DFT results

formula	space group	system	method	remark	result
orthorhombic PbZn4S3Se2	Imm2, no. 44	-	HSE06	-	volume 24 Å³ per atom
RbMgNaTe2	I-4m2	-	AM05	-	shear modulus (Hill average) 6.02 GPa; Young's modulus (Hill average) 15.88 GPa; elastic constant C11 34.29 GPa; elastic constant C12 7.47 GPa; elastic constant C13 6.54 GPa
rhombohedral Ca2Ni3As	R-3m, no. 166	+3.6% [0001]/[11-20] shear strain	optB88-vdW	-	density of states within about 0.2 eV of the Fermi level 0.567 states/eV per atom
rhombohedral Al2Fe3Ge	R-3m, no. 166	-	PET-OMat-S (machine-learned potential)	not the ground state	formation energy -0.2 eV per atom
cubic Cd6TiO8	Fm-3m, no. 225	under 2 GPa pressure	evGW0@PBEsol	-	computed smallest direct gap 1.190 eV
CsK4LiBi2	P3m1	-	HSE06	-	computed smallest direct gap 0.507 eV
tetragonal ordered Mg0.5Cd0.5Se	I-42d, no. 122	with the lattice vectors of MgHgSe2	HSE06	-	mean distance to the nearest neighbour 2.605 Å; mean distance from the Cd site to its 4 nearest neighbours 2.666 Å
tetragonal BaLaAlO4	I4mm, no. 107	-	SCAN+rVV10	-	formation energy -3.5 eV per atom
Zn7Cu	Fmmm	-	r²SCAN	doubtful: the k-mesh, or the interpolation on it, may be too coarse	density of states within about 0.2 eV of the Fermi level 0.288 states/eV per atom
rhombohedral MnFe2Al4	R-3m, no. 166	under 10 GPa pressure	PBEsol	doubtful	volume 12 Å³ per atom
trigonal Bi4As2Se3	P-3m1, no. 164	-	MACE-MPA-0+D3(BJ) (machine-learned potential)	-	lowest optical phonon at the zone centre (negative if imaginary) 23.94 cm⁻¹
Fe2P-type palladium silicide	-	uniaxial [11-20] strain of -0.75%	r²SCAN	-	density of states within about 0.2 eV of the Fermi level 0.203 states/eV per atom; energy relative to the unstrained cell 0.214 meV/atom; uniaxial stress, positive in tension -0.739 GPa
rhombohedral Ga7PAs4Sb2	R3m, no. 160	-	LDA	-	computed band gap 0.0 eV
hexagonal LaGe3	P6_3/mmc, no. 194	-	PBEsol	doubtful	density of states within about 0.2 eV of the Fermi level 0.369 states/eV per atom
orthorhombic Zr2NiRu	Pmc2_1, no. 26	-	r²SCAN	-	density of states within about 0.2 eV of the Fermi level 0.522 states/eV per atom
orthorhombic Hf2FePb	Cmcm, no. 63	-	r²SCAN	-	net magnetic moment 0.3 μB per atom